DFT results

* Na2CdPO4F (Pnma): DFT-r2SCAN nearest neighbours (P–O) 1.54 Å, nearest neighbours (Cd–O) 2.24 Å, nearest neighbours (Cd–F) 2.27 Å, nearest neighbours (Na–F) 2.30 Å
* ZnNi6Mn (P-6m2): DFT-r2SCAN nearest neighbours (Ni–Ni) 2.46 Å, nearest neighbours (Mn–Ni) 2.51 Å, nearest neighbours (Ni–Zn) 2.51 Å